Calculated properties

LC-ωPBE-D3(BJ)/SMD//B3LYP-D4 predicts that the aqueous cleavage of the Al-N bond of [Al(OH)3-NH2]⁻ (a cluster model of AlN in an alkali) by HF with H3O⁺ (with 3 extra waters treated explicitly, 1 mol L⁻¹ preassembled etchant, metal first coordinates the incoming group) (remark: this method missed its lab check; the change with temperature is unreliable; the metal has fewer neighbors than in many solids, so may react far more easily than its film; the metal may hold too few waters; ωB97M-V's barriers on metals are below measured ones) has a log10 of the Eyring rate constant per bond (s⁻¹) at 80 °C and 1 M preassociated etchant of 8.6. rev-vdW-DF2//r²SCAN+rVV10 predicts that the reaction O-H* + MoCl5 → O-MoCl4* + HCl at a full inhibitor layer of CF3C2H4SH (bound by CF3C2H4SH + OH* → C3H4SF3* + H2O; 2.7 per nm²) on amorphous Al2O3 with 7.2 OH per nm² (1.11 nm² cell) (remark: not checked against measurements; one patch of a glass that a learned potential made; other bonds change too; the slab has a lower form) has an energy of the separated products relative to the separated reactants of -0.36 eV. ωB97M-V/C-PCM//B3LYP-D4 gives water-induced Ge–Ge bond scission in the GeF3-GeH3 cluster model of germanium in aqueous solution (3 further explicit waters, in pure water, a second alternative to the lowest path found, associative path) (remark: this method missed its lab check; rough, as a constrained structure stands in for a saddle; ωB97M-V's barriers for Ge and SiGe are far above those from measured etch rates) a Gibbs free energy of activation ΔG‡ at 25 °C for the greatest climb from the reactants or any previously reached minimum of 198.7 kJ/mol. r²SCAN+rVV10 predicts that tetragonal (P42/nmc) ZrO2 with Ti on 6.25% of the cation sites (clamped to the polar phase's (111) plane at +2% biaxial strain, in its own lowest orientation, one quasi-random Zr30Ti2O64 cell) (remark: the tetragonal cell is distorted, and is tetragonal only on average) has an average Z*_Born(Ti) of 5.23 e, an average Z*_Born(Zr) of 5.41 e and an average Z*_Born(O) of -2.70 e. ωB97M-V/C-PCM//B3LYP-D4 gives HF2⁻ attack on a Ti(OH)3-OTi(OH)3 cluster representing TiO2 with Ti–O bond rupture in aqueous medium (extra explicit waters: 3, etchant: 1 M, path: new group binds to the metal first) (remark: this method missed its lab check; includes the metal's uptake of water; the metal may hold too few waters; forms with a further bridge, which can be much lower, were left out) a ΔG_RC relative to isolated reactants (T = 25 °C) of -3.0 kJ/mol, a G(TS1) − G(separated reactants) for Ti–F bond formation with H transfer at 25 °C of 10.6 kJ/mol, a relative free energy ΔG of IM1 at 25 °C (bond still intact, new ligand other than water at the metal centre, separated reactants taken as zero) of -34.2 kJ/mol, a ΔG of TS2 vs. separated reactants (Ti–F formation, 25 °C) of -12.8 kJ/mol, a Gibbs free energy change at 25 °C from the separated reactants to the second intermediate, with the bond intact and a new non-water ligand on the metal center of -48.3 kJ/mol and a G(TS3, H transfer) − G(isolated reactants) at 25 °C of 0.7 kJ/mol. PBEsol ΔSCF on r²SCAN+rVV10 geometries gives a surface Mo atom (bonded to 10 Mo, and to C of the adsorbate; level with the adsorbate-free surface's top heavy atom; one of 2 alike) beside the adsorbed product of the step GaMe3 → GaMe2* + Me* on Mo(110) (clean surface) (adsorption density 0.89 nm⁻²) (remark: its lab check passed, but had no case like this; the product may have lower forms) a Mo 3d5/2 core-level binding energy (CLBE, Fermi-level reference, aligned to one measured peak) of 227.74 eV and a Mo 3d5/2 BE shift from the substrate signal of -0.16 eV. CCSD(T)//PBE0-D3(BJ) predicts that the gas-phase reaction CH3CH2CH3 → C2H5 + CH3 has a 298 K enthalpy of reaction of 369.1 kJ/mol. rev-vdW-DF2 predicts that tin incorporated at one Si lattice site 0.4 Å beneath the TaSi2(10-12) surface (Si-terminated) (remark: this method missed its lab check on pure metals) has an impurity formation energy E_form for Sn in place of Si, relative to the elemental solids α-Sn and Si of -0.26 eV and a segregation energy E_seg with respect to the same type of site at a depth of 4.2 Å (negative if this site is favoured) of -1.92 eV.